First-principles data

At the r2SCAN meta-GGA level, H migration by the interstitial mechanism in MoN (Pnma) (at the highest saddle for diffusion within the (100) plane, H next to 1 N, host N displaced off the lattice sites) shows a shortest H-N distance of 1.03 Å, a distance of H from the nearest ideal N site (a vacated one) of 0.79 Å and a length of H's hop of 1.78 Å.
At the DFT (PBEsol) level, nickel monosilicide (Pnma) (MnP-type phase, cell edges b < a < c, stretched along [110] with zero transverse and shear stresses) (remark: not well converged with the k-mesh, so an early peak may not be real) shows a true tensile stress (at 1% tensile strain) of 2.92 GPa, a true tensile stress (at 2.5% tensile strain) of 6.89 GPa, a true tensile stress (at 5% tensile strain) of 11.7 GPa, a true tensile stress (at 7.5% tensile strain) of 15.9 GPa, a true tensile stress (at 10% tensile strain) of 18.5 GPa and a true tensile stress (at 11.9% tensile strain) of 19.5 GPa.
At the r2SCAN on HSE06 geometries level, the Fe-vacancy pair (Fe_Ga–V_N) in wurtzite gallium mononitride (P63mc) (charge +2, spin 2, about Cs symmetry, nucleus: Fe with 3 N at 1.93 Å, part of the defect and with the most spin) (remark: transition-metal guests' couplings missed their lab check; the orbital term is left out, and may be large) shows an isotropic ⁵⁷Fe hyperfine coupling a of -9.06 MHz and an axial ⁵⁷Fe hyperfine coupling b (A∥ = a + 2b) of -2.83 MHz.
According to ωB97X-D3(BJ), gaseous B(CH2SiMe3)Cl2⁺ (doublet, cation of: dichloro(trimethylsilylmethyl)borane) has a zero-point energy of 3.883 eV.
According to r2SCAN meta-GGA, a Ga atom (with a share of the trapped electrons; neighbours O at 1.87, 1.89 and 1.96 Å; nearest metal Ga at 2.38 Å; 2.82 Å from the defect) at interstitial H (charge -1; as a hydroxyl; nearest metals Ga at 2.4 Å, Ga at 2.4 Å, Ga at 2.8 Å, Ga at 3.0 Å and Ga at 3.3 Å) in amorphous Ga2O3 (remark: a learned potential made the glass; metals trap two of the electrons, and in HSE06 such forms are almost never as stable as charge +1; includes a lasting rearrangement of the glass) has a gain of s electrons in the atom's sphere (relative to the same atom without the defect) of 0.13.
At the HSE06 on r2SCAN geometries level, an O atom (bonded to 1 Ga and 3 Zn; 3.21 Å from the defect) at interstitial H (charge -1; as a hydroxyl; nearest metals Ga at 2.3 Å, Zn at 2.4 Å, Ga at 2.7 Å, Ga at 2.8 Å and Zn at 2.9 Å) in gallium zinc oxide (amorphous, 1 Ga per 2 Zn) (remark: such values missed their lab check; a learned potential made the glass; metals trap two of the electrons, and in HSE06 such forms are almost never as stable as charge +1) shows a quadrupole coupling C_Q of ¹⁷O of 3.01 MHz.
At the B2GP-PLYP-D3(BJ)//ωB97X-D3(BJ) level, the gas-phase dissociative ionization e⁻ + CrO2F2 → CrOF2⁺ + O + 2 e⁻ (remark: not checked against measurements; the double hybrid and the other functionals disagree) shows a thermochemical threshold energy at 0 K of 16.36 eV.
At the optB88-vdW//rev-vdW-DF2 level, F adatom overlayer on Cu(111) (cell cross-section 0.9 nm^2) shows a mean formation energy per adsorbate (15.5 per nm², against F2(g)) of -2.33 eV and a mean formation energy per adsorbate (17.7 per nm², against F2(g)) of -2.12 eV.